Relaxed structures from a DFT study of SiH3SiH2 adsorbed on Si-terminated tetragonal MoSi2(112) precovered with 4.8 Cl per nm²

They can include metastable forms and reference structures, such as a clean host or a free molecule. Learned potentials proposed many of the starting structures, and made any amorphous part.

A slab (Cl6H5Mo24Si62), relaxed in rev-vdW-DF2 with the first 48 atoms held:
97
Lattice="12.8556 0 0 -3.222 9.6417 0 0 0 25" pbc="T T F"
Si 3.178 3.18 6
Si 9.606 3.18 6
Si -0.039 6.394 6
Si 6.389 6.394 6
Si 3.172 9.608 6
Si 9.6 9.608 6
Si 5.609 2.397 6.673
Si 12.036 2.397 6.673
Si 2.392 5.611 6.673
Si 8.82 5.611 6.673
Si -0.825 8.825 6.673
Si 5.603 8.825 6.673
Mo 1.581 1.583 7.321
Mo 8.009 1.583 7.321
Mo 4.793 4.797 7.321
Mo 11.22 4.797 7.321
Mo 1.576 8.011 7.321
Mo 8.004 8.011 7.321
Si 3.982 0.769 7.968
Si 10.41 0.769 7.968
Si 0.765 3.983 7.968
Si 7.193 3.983 7.968
Si 3.977 7.197 7.968
Si 10.404 7.197 7.968
Si 3.196 3.199 8.641
Si 9.624 3.199 8.641
Si -0.02 6.413 8.641
Si 6.407 6.413 8.641
Si 3.191 9.627 8.641
Si 9.619 9.627 8.641
Mo 5.597 2.385 9.289
Mo 12.024 2.385 9.289
Mo 2.38 5.599 9.289
Mo 8.808 5.599 9.289
Mo -0.836 8.813 9.289
Mo 5.591 8.813 9.289
Si 1.57 1.571 9.937
Si 7.997 1.571 9.937
Si 4.781 4.785 9.937
Si 11.209 4.785 9.937
Si 1.564 7.999 9.937
Si 7.992 7.999 9.937
Si 4 0.787 10.609
Si 10.428 0.787 10.609
Si 0.784 4.001 10.609
Si 7.212 4.001 10.609
Si 3.995 7.215 10.609
Si 10.423 7.215 10.609
Mo 3.197 3.194 11.244
Mo 6.407 6.409 11.243
Mo 9.615 9.617 11.248
Mo 9.626 3.195 11.25
Mo -0.029 6.41 11.274
Mo 3.185 9.629 11.253
Si 5.61 8.829 11.846
Si 5.605 2.4 11.863
Si 12.05 2.4 11.853
Si 2.398 5.63 11.879
Si 8.819 5.6 11.864
Si -0.822 8.817 12
Si 1.587 1.575 12.733
Si 4.79 4.797 12.747
Si 1.59 8.031 12.727
Si 8.011 1.574 12.752
Si 11.229 4.791 12.764
Si 7.987 8.004 12.751
Mo 10.432 0.79 13.119
Mo 0.79 4.003 13.13
Mo 7.221 4.004 13.122
Mo 4.022 7.224 13.121
Mo 4.053 0.847 13.178
Mo 10.392 7.2 13.159
Si 3.181 3.181 13.804
Si 9.6 3.164 13.832
Si 6.383 6.37 13.825
Si 3.211 9.571 13.837
Si 9.58 9.635 13.825
Si 0.081 6.353 13.86
Si -0.782 2.417 14.449
Si 5.708 8.826 14.441
Si 5.791 2.383 14.462
Si 2.591 5.51 14.488
Si 8.823 5.643 14.479
Si -1.354 7.991 15.126
Cl 3.187 0.06 15.441
Cl -0.721 2.46 16.544
H 2.702 8.804 16.506
Cl 5.826 8.801 16.537
Cl 5.72 2.373 16.56
Cl 8.614 5.47 16.557
Si 2.821 5.646 16.839
H 4.24 5.211 17.053
Cl -1.616 7.558 17.12
H 1.903 4.668 17.505
Si 2.51 7.84 17.634
H 1.125 7.991 18.164
H 3.49 8.141 18.716

A slab (Cl6H5Mo24Si62), relaxed in rev-vdW-DF2 with the first 48 atoms held:
97
Lattice="12.8556 0 0 -3.222 9.6417 0 0 0 25" pbc="T T F"
Si 3.178 3.18 6
Si 9.606 3.18 6
Si -0.039 6.394 6
Si 6.389 6.394 6
Si 3.172 9.608 6
Si 9.6 9.608 6
Si 5.609 2.397 6.673
Si 12.036 2.397 6.673
Si 2.392 5.611 6.673
Si 8.82 5.611 6.673
Si -0.825 8.825 6.673
Si 5.603 8.825 6.673
Mo 1.581 1.583 7.321
Mo 8.009 1.583 7.321
Mo 4.793 4.797 7.321
Mo 11.22 4.797 7.321
Mo 1.576 8.011 7.321
Mo 8.004 8.011 7.321
Si 3.982 0.769 7.968
Si 10.41 0.769 7.968
Si 0.765 3.983 7.968
Si 7.193 3.983 7.968
Si 3.977 7.197 7.968
Si 10.404 7.197 7.968
Si 3.196 3.199 8.641
Si 9.624 3.199 8.641
Si -0.02 6.413 8.641
Si 6.407 6.413 8.641
Si 3.191 9.627 8.641
Si 9.619 9.627 8.641
Mo 5.597 2.385 9.289
Mo 12.024 2.385 9.289
Mo 2.38 5.599 9.289
Mo 8.808 5.599 9.289
Mo -0.836 8.813 9.289
Mo 5.591 8.813 9.289
Si 1.57 1.571 9.937
Si 7.997 1.571 9.937
Si 4.781 4.785 9.937
Si 11.209 4.785 9.937
Si 1.564 7.999 9.937
Si 7.992 7.999 9.937
Si 4 0.787 10.609
Si 10.428 0.787 10.609
Si 0.784 4.001 10.609
Si 7.212 4.001 10.609
Si 3.995 7.215 10.609
Si 10.423 7.215 10.609
Mo 3.197 3.194 11.244
Mo 6.407 6.409 11.243
Mo 9.615 9.617 11.248
Mo 9.626 3.195 11.251
Mo -0.029 6.41 11.274
Mo 3.185 9.629 11.253
Si 5.61 8.829 11.846
Si 5.605 2.4 11.863
Si 12.051 2.4 11.853
Si 2.398 5.63 11.879
Si 8.819 5.6 11.864
Si -0.822 8.817 12
Si 1.587 1.575 12.733
Si 4.79 4.797 12.747
Si 1.59 8.031 12.727
Si 8.011 1.574 12.752
Si 11.23 4.791 12.764
Si 7.987 8.005 12.751
Mo 10.432 0.79 13.119
Mo 0.791 4.003 13.131
Mo 7.221 4.004 13.122
Mo 4.022 7.224 13.12
Mo 4.053 0.847 13.178
Mo 10.392 7.2 13.159
Si 3.181 3.18 13.803
Si 9.6 3.164 13.832
Si 6.383 6.37 13.825
Si 3.211 9.571 13.837
Si 9.581 9.635 13.825
Si 0.081 6.353 13.861
Si -0.782 2.418 14.449
Si 5.709 8.826 14.441
Si 5.791 2.383 14.462
Si 2.593 5.509 14.487
Si 8.822 5.643 14.479
Si -1.356 7.992 15.125
Cl 3.187 0.06 15.441
Cl -0.72 2.462 16.544
H 2.699 8.808 16.513
Cl 5.825 8.801 16.537
Cl 5.72 2.373 16.559
Cl 8.613 5.47 16.556
Si 2.852 5.65 16.834
H 4.281 5.242 17.026
Cl -1.622 7.564 17.12
H 1.963 4.656 17.516
Si 2.512 7.837 17.636
H 1.124 7.969 18.16
H 3.485 8.143 18.724

A slab (Cl6H5Mo24Si62), relaxed in rev-vdW-DF2 with the first 48 atoms held:
97
Lattice="12.8556 0 0 -3.222 9.6417 0 0 0 25" pbc="T T F"
Si 3.178 3.18 6
Si 9.606 3.18 6
Si -0.039 6.394 6
Si 6.389 6.394 6
Si 3.172 9.608 6
Si 9.6 9.608 6
Si 5.609 2.397 6.673
Si 12.036 2.397 6.673
Si 2.392 5.611 6.673
Si 8.82 5.611 6.673
Si -0.825 8.825 6.673
Si 5.603 8.825 6.673
Mo 1.581 1.583 7.321
Mo 8.009 1.583 7.321
Mo 4.793 4.797 7.321
Mo 11.22 4.797 7.321
Mo 1.576 8.011 7.321
Mo 8.004 8.011 7.321
Si 3.982 0.769 7.968
Si 10.41 0.769 7.968
Si 0.765 3.983 7.968
Si 7.193 3.983 7.968
Si 3.977 7.197 7.968
Si 10.404 7.197 7.968
Si 3.196 3.199 8.641
Si 9.624 3.199 8.641
Si -0.02 6.413 8.641
Si 6.407 6.413 8.641
Si 3.191 9.627 8.641
Si 9.619 9.627 8.641
Mo 5.597 2.385 9.289
Mo 12.024 2.385 9.289
Mo 2.38 5.599 9.289
Mo 8.808 5.599 9.289
Mo -0.836 8.813 9.289
Mo 5.591 8.813 9.289
Si 1.57 1.571 9.937
Si 7.997 1.571 9.937
Si 4.781 4.785 9.937
Si 11.209 4.785 9.937
Si 1.564 7.999 9.937
Si 7.992 7.999 9.937
Si 4 0.787 10.609
Si 10.428 0.787 10.609
Si 0.784 4.001 10.609
Si 7.212 4.001 10.609
Si 3.995 7.215 10.609
Si 10.423 7.215 10.609
Mo 3.193 3.196 11.241
Mo 6.4 6.404 11.244
Mo 9.624 9.62 11.248
Mo 9.614 3.195 11.266
Mo -0.024 6.415 11.257
Mo 3.196 9.623 11.254
Si 5.615 2.387 11.861
Si 12.041 2.419 11.857
Si 2.397 5.619 11.853
Si -0.827 8.822 11.889
Si 5.613 8.831 11.857
Si 8.82 5.602 11.999
Si 1.594 1.575 12.728
Si 11.236 4.822 12.713
Si 8.008 7.997 12.736
Si 8.02 1.573 12.771
Si 4.772 4.785 12.755
Si 1.579 8.012 12.755
Mo 4.017 0.796 13.113
Mo 10.444 0.787 13.126
Mo 0.805 4.008 13.129
Mo 3.999 7.215 13.127
Mo 7.18 3.995 13.163
Mo -2.386 7.264 13.172
Si 3.166 3.145 13.82
Si 9.74 3.121 13.829
Si 0.002 6.372 13.843
Si 6.376 6.398 13.822
Si 3.173 9.585 13.849
Si 9.614 9.594 13.811
Si -0.597 2.302 14.47
Si 5.611 2.445 14.465
Si 2.527 5.57 14.454
Si -0.655 8.803 14.485
Si 5.698 8.798 14.45
Si 8.393 4.674 15.136
Cl 9.64 6.442 15.453
Cl 2.588 5.44 16.546
Cl 5.759 8.86 16.544
Cl -0.718 2.376 16.561
Cl 5.38 2.376 16.553
H 2.436 8.748 16.779
Si -0.722 9.213 16.813
H 2.178 1.033 16.88
Cl 8.29 4.123 17.116
H -1.831 8.446 17.466
Si 1.36 8.758 17.816
H 1.288 7.424 18.478
H 4.882 0.16 18.839

A slab (Cl6H5Mo24Si62), relaxed in rev-vdW-DF2 with the first 48 atoms held:
97
Lattice="12.8556 0 0 -3.222 9.6417 0 0 0 25" pbc="T T F"
Si 3.178 3.18 6
Si 9.606 3.18 6
Si -0.039 6.394 6
Si 6.389 6.394 6
Si 3.172 9.608 6
Si 9.6 9.608 6
Si 5.609 2.397 6.673
Si 12.036 2.397 6.673
Si 2.392 5.611 6.673
Si 8.82 5.611 6.673
Si -0.825 8.825 6.673
Si 5.603 8.825 6.673
Mo 1.581 1.583 7.321
Mo 8.009 1.583 7.321
Mo 4.793 4.797 7.321
Mo 11.22 4.797 7.321
Mo 1.576 8.011 7.321
Mo 8.004 8.011 7.321
Si 3.982 0.769 7.968
Si 10.41 0.769 7.968
Si 0.765 3.983 7.968
Si 7.193 3.983 7.968
Si 3.977 7.197 7.968
Si 10.404 7.197 7.968
Si 3.196 3.199 8.641
Si 9.624 3.199 8.641
Si -0.02 6.413 8.641
Si 6.407 6.413 8.641
Si 3.191 9.627 8.641
Si 9.619 9.627 8.641
Mo 5.597 2.385 9.289
Mo 12.024 2.385 9.289
Mo 2.38 5.599 9.289
Mo 8.808 5.599 9.289
Mo -0.836 8.813 9.289
Mo 5.591 8.813 9.289
Si 1.57 1.571 9.937
Si 7.997 1.571 9.937
Si 4.781 4.785 9.937
Si 11.209 4.785 9.937
Si 1.564 7.999 9.937
Si 7.992 7.999 9.937
Si 4 0.787 10.609
Si 10.428 0.787 10.609
Si 0.784 4.001 10.609
Si 7.212 4.001 10.609
Si 3.995 7.215 10.609
Si 10.423 7.215 10.609
Mo 3.206 3.176 11.25
Mo 9.618 3.193 11.227
Mo 6.405 6.406 11.247
Mo -0.037 6.418 11.279
Mo 3.177 9.63 11.282
Mo 9.624 9.605 11.258
Si 8.769 5.655 11.85
Si 5.597 2.404 11.863
Si 12.004 2.41 11.884
Si 2.413 5.62 11.864
Si -0.833 8.821 11.867
Si 5.619 8.818 11.875
Si 8.075 1.606 12.57
Si -1.527 4.749 12.638
Si 4.808 4.779 12.741
Si 1.584 1.566 12.752
Si 1.612 8.002 12.76
Si 7.99 7.985 12.752
Mo 0.828 3.999 13.124
Mo 7.233 3.99 13.135
Mo 4.022 7.215 13.136
Mo 10.444 0.792 13.155
Mo -2.414 7.245 13.212
Mo 4.015 0.804 13.27
Si 3.187 3.167 13.802
Si 9.61 9.576 13.809
Si 0.053 6.326 13.865
Si 6.404 6.28 13.874
Si 3.269 9.538 13.874
Si 9.413 4.937 14.04
Si 5.978 2.219 14.363
Si -0.601 8.663 14.427
Si -0.502 2.246 14.468
Si 9.307 2.633 14.478
Si 2.642 5.507 14.48
Si 5.911 8.625 14.479
Cl 9.717 6.417 15.615
Si 4.19 1.09 15.825
H 5.526 2.257 15.914
H 3.275 2.047 16.535
Cl 8.811 2.511 16.523
Cl -0.423 2.286 16.559
Cl 2.606 5.352 16.578
Cl 5.985 8.535 16.573
Cl -0.937 8.725 16.55
H 2.436 8.088 16.854
Si 2.201 9.455 17.392
H 6.721 0.493 17.669
H 1.383 9.393 18.638

A slab (Cl6H5Mo24Si62), relaxed in rev-vdW-DF2 with the first 48 atoms held:
97
Lattice="12.8556 0 0 -3.222 9.6417 0 0 0 25" pbc="T T F"
Si 3.178 3.18 6
Si 9.606 3.18 6
Si -0.039 6.394 6
Si 6.389 6.394 6
Si 3.172 9.608 6
Si 9.6 9.608 6
Si 5.609 2.397 6.673
Si 12.036 2.397 6.673
Si 2.392 5.611 6.673
Si 8.82 5.611 6.673
Si -0.825 8.825 6.673
Si 5.603 8.825 6.673
Mo 1.581 1.583 7.321
Mo 8.009 1.583 7.321
Mo 4.793 4.797 7.321
Mo 11.22 4.797 7.321
Mo 1.576 8.011 7.321
Mo 8.004 8.011 7.321
Si 3.982 0.769 7.968
Si 10.41 0.769 7.968
Si 0.765 3.983 7.968
Si 7.193 3.983 7.968
Si 3.977 7.197 7.968
Si 10.404 7.197 7.968
Si 3.196 3.199 8.641
Si 9.624 3.199 8.641
Si -0.02 6.413 8.641
Si 6.407 6.413 8.641
Si 3.191 9.627 8.641
Si 9.619 9.627 8.641
Mo 5.597 2.385 9.289
Mo 12.024 2.385 9.289
Mo 2.38 5.599 9.289
Mo 8.808 5.599 9.289
Mo -0.836 8.813 9.289
Mo 5.591 8.813 9.289
Si 1.57 1.571 9.937
Si 7.997 1.571 9.937
Si 4.781 4.785 9.937
Si 11.209 4.785 9.937
Si 1.564 7.999 9.937
Si 7.992 7.999 9.937
Si 4 0.787 10.609
Si 10.428 0.787 10.609
Si 0.784 4.001 10.609
Si 7.212 4.001 10.609
Si 3.995 7.215 10.609
Si 10.423 7.215 10.609
Mo 9.629 3.196 11.239
Mo 9.615 9.597 11.24
Mo 3.208 3.18 11.256
Mo -0.04 6.427 11.296
Mo 6.411 6.408 11.253
Mo 3.173 9.624 11.264
Si -0.786 2.379 11.849
Si -0.874 8.884 11.824
Si 5.611 2.398 11.857
Si 2.402 5.616 11.866
Si 8.808 5.622 11.864
Si 5.624 8.821 11.858
Si 8.023 1.564 12.722
Si 11.208 4.771 12.679
Si 1.65 7.98 12.683
Si 8.001 8.003 12.725
Si 1.569 1.542 12.835
Si 4.824 4.789 12.756
Mo 10.456 0.79 13.12
Mo 0.807 3.99 13.127
Mo 7.245 3.996 13.118
Mo 4.026 7.221 13.133
Mo 4.045 0.831 13.233
Mo 10.415 7.225 13.281
Si 9.636 3.099 13.81
Si 3.206 3.173 13.812
Si 3.251 9.565 13.847
Si 12.788 0.026 13.895
Si -0.025 6.152 13.935
Si 6.424 6.359 13.857
Si -0.352 8.405 14.144
Si 5.932 2.313 14.464
Si -0.767 2.463 14.456
Si 9.037 5.374 14.455
Si 2.707 5.483 14.483
Si 5.751 8.801 14.473
Cl 3.365 0.132 15.735
Si 9.732 7.914 15.719
H -3.137 9.512 15.733
H 8.285 7.774 16.07
Cl 5.815 2.364 16.554
Cl -0.753 2.467 16.553
Cl 9.04 5.007 16.554
Cl 2.6 5.513 16.575
Cl 5.622 8.865 16.566
H -0.67 6.579 17.244
Si -1.772 7.513 17.631
H -1.188 8.785 18.143
H 10.223 6.908 18.684

A slab (Cl6Mo24Si60), relaxed in rev-vdW-DF2 with the first 48 atoms held:
90
Lattice="12.8556 0 0 -3.222 9.6417 0 0 0 25" pbc="T T F"
Si 3.178 3.18 6
Si 9.606 3.18 6
Si -0.039 6.394 6
Si 6.389 6.394 6
Si 3.172 9.608 6
Si 9.6 9.608 6
Si 5.609 2.397 6.673
Si 12.036 2.397 6.673
Si 2.392 5.611 6.673
Si 8.82 5.611 6.673
Si -0.825 8.825 6.673
Si 5.603 8.825 6.673
Mo 1.581 1.583 7.321
Mo 8.009 1.583 7.321
Mo 4.793 4.797 7.321
Mo 11.22 4.797 7.321
Mo 1.576 8.011 7.321
Mo 8.004 8.011 7.321
Si 3.982 0.769 7.968
Si 10.41 0.769 7.968
Si 0.765 3.983 7.968
Si 7.193 3.983 7.968
Si 3.977 7.197 7.968
Si 10.404 7.197 7.968
Si 3.196 3.199 8.641
Si 9.624 3.199 8.641
Si -0.02 6.413 8.641
Si 6.407 6.413 8.641
Si 3.191 9.627 8.641
Si 9.619 9.627 8.641
Mo 5.597 2.385 9.289
Mo 12.024 2.385 9.289
Mo 2.38 5.599 9.289
Mo 8.808 5.599 9.289
Mo -0.836 8.813 9.289
Mo 5.591 8.813 9.289
Si 1.57 1.571 9.937
Si 7.997 1.571 9.937
Si 4.781 4.785 9.937
Si 11.209 4.785 9.937
Si 1.564 7.999 9.937
Si 7.992 7.999 9.937
Si 4 0.787 10.609
Si 10.428 0.787 10.609
Si 0.784 4.001 10.609
Si 7.212 4.001 10.609
Si 3.995 7.215 10.609
Si 10.423 7.215 10.609
Mo 3.197 3.19 11.245
Mo 6.395 6.411 11.25
Mo 9.613 9.618 11.246
Mo 9.628 3.196 11.252
Mo -0.03 6.407 11.264
Mo 3.187 9.62 11.254
Si 2.385 5.639 11.845
Si 5.611 8.829 11.846
Si 5.607 2.397 11.861
Si 12.05 2.402 11.852
Si 8.826 5.602 11.863
Si -0.828 8.816 11.999
Si 1.58 1.567 12.737
Si 4.812 4.781 12.715
Si 1.58 8.034 12.705
Si 8.018 1.578 12.757
Si 11.231 4.791 12.77
Si 7.985 8.004 12.765
Mo 10.431 0.791 13.121
Mo 0.806 4.006 13.147
Mo 7.224 4.007 13.121
Mo 4.058 0.838 13.174
Mo 4.021 7.234 13.161
Mo 10.39 7.208 13.16
Si 3.207 3.135 13.813
Si 9.606 3.171 13.84
Si 0.076 6.36 13.839
Si 6.39 6.373 13.832
Si 3.214 9.589 13.823
Si 9.586 9.62 13.83
Si 2.65 5.471 14.301
Si -0.76 2.388 14.446
Si 5.836 2.353 14.46
Si 8.832 5.646 14.481
Si 5.713 8.844 14.458
Si -1.272 7.928 15.131
Cl 3.223 0.034 15.449
Cl -0.704 2.448 16.538
Cl 5.726 8.838 16.548
Cl 5.745 2.352 16.552
Cl 8.635 5.49 16.559
Cl -1.419 7.411 17.118
